We ran HSE06 hybrid DFT on La$_{2}$O$_{5}$Zn$_{2}$ (Pnma) and found that its high-frequency dielectric constant is 4.09, its lowest zone-centre optical mode frequency is 45 cm^-1 and its top of the phonon spectrum at Γ with the LO–TO correction applied is 601 cm^-1.
When Rb2PbO3 (Cmc21) is calculated with r2SCANh, the high-frequency dielectric constant is 3.30, the lowest zone-centre optical mode frequency is 64 cm^-1 and the top of the phonon spectrum at Γ with the LO–TO correction applied is 632 cm^-1.
We ran r2SCANh on SnGe3O8 (Immm) and found that its high-frequency dielectric constant is 3.89, its lowest zone-centre optical mode frequency is 137 cm^-1 and its top of the phonon spectrum at Γ with the LO–TO correction applied is 875 cm^-1.
When chalcopyrite BCuS$_{2}$ is calculated with HSE06 hybrid DFT, the high-frequency dielectric constant is 6.82, the lowest zone-centre optical mode frequency is 98 cm^-1 and the top of the phonon spectrum at Γ with the LO–TO correction applied is 721 cm^-1.
We ran r2SCANh on As$_{2}$OSr$_{4}$ (I4/mmm) and found that its high-frequency dielectric constant is 6.39, its lowest zone-centre optical mode frequency is 55 cm^-1 and its top of the phonon spectrum at Γ with the LO–TO correction applied is 400 cm^-1.
When Rb2TiO3 (Cmce) is calculated with HSE06 hybrid DFT, the high-frequency dielectric constant is 2.72, the lowest zone-centre optical mode frequency is 41 cm^-1 and the top of the phonon spectrum at Γ with the LO–TO correction applied is 869 cm^-1.
When LaAs2 (P21/c) is calculated with HSE06 hybrid DFT, the high-frequency dielectric constant is 15.13, the lowest zone-centre optical mode frequency is 71 cm^-1 and the top of the phonon spectrum at Γ with the LO–TO correction applied is 237 cm^-1.
When ordered AgGaTe$_{1.5}$S$_{0.5}$ (C2) is calculated with HSEsol, the high-frequency dielectric constant is 8.25, the lowest zone-centre optical mode frequency is 34 cm^-1 and the top of the phonon spectrum at Γ with the LO–TO correction applied is 353 cm^-1.
When Bi$_{24}$O$_{41}$P$_{2}$ (P222) is calculated with r2SCAN meta-GGA, the high-frequency dielectric constant is 5.46, the lowest zone-centre optical mode frequency is 19 cm^-1, the top of the phonon spectrum at Γ with the LO–TO correction applied is 981 cm^-1 and the average frequency of the IR-active modes is 50 cm^-1.
When BaBi$_{2}$O$_{6}$ (P$\bar{3}$1m) is calculated with PBE0, the high-frequency dielectric constant is 3.66, the lowest zone-centre optical mode frequency is 83 cm^-1 and the top of the phonon spectrum at Γ with the LO–TO correction applied is 601 cm^-1.
When CdMg$_{2}$S$_{3}$ (Cmc2$_{1}$) is calculated with r2SCAN meta-GGA, the high-frequency dielectric constant is 4.23, the lowest zone-centre optical mode frequency is 60 cm^-1, the top of the phonon spectrum at Γ with the LO–TO correction applied is 409 cm^-1 and the average frequency of the IR-active modes is 228 cm^-1.
We ran r2SCANh on alumotantite (aluminum tantalate) and found that its high-frequency dielectric constant is 4.29, its lowest zone-centre optical mode frequency is 91 cm^-1 and its top of the phonon spectrum at Γ with the LO–TO correction applied is 883 cm^-1.
We ran HSEsol on sulvanite-type copper tantalum selenide (P$\bar{4}$3m) and found that its high-frequency dielectric constant is 5.97, its lowest zone-centre optical mode frequency is 73 cm^-1 and its top of the phonon spectrum at Γ with the LO–TO correction applied is 295 cm^-1.
When MgAl2O4 (Fd-3m) is measured, the electronic permittivity is 3 (from n squared). When magnesium aluminate spinel (Fd$\bar{3}$m) is calculated with r2SCAN meta-GGA, the high-frequency dielectric constant is 2.90, the lowest zone-centre optical mode frequency is 266 cm^-1 and the top of the phonon spectrum at Γ with the LO–TO correction applied is 855 cm^-1.
When ordered Ga$_{0.25}$Al$_{0.75}$N (Pm) is calculated with r2SCAN meta-GGA, the high-frequency dielectric constant is 4.47, the lowest zone-centre optical mode frequency is 181 cm^-1, the top of the phonon spectrum at Γ with the LO–TO correction applied is 884 cm^-1 and the average frequency of the IR-active modes is 626 cm^-1.
When wurtzite-derived Mg2SbN3 (Cmc21) is calculated with HSE06 hybrid DFT, the high-frequency dielectric constant is 4.69, the lowest zone-centre optical mode frequency is 142 cm^-1 and the top of the phonon spectrum at Γ with the LO–TO correction applied is 825 cm^-1.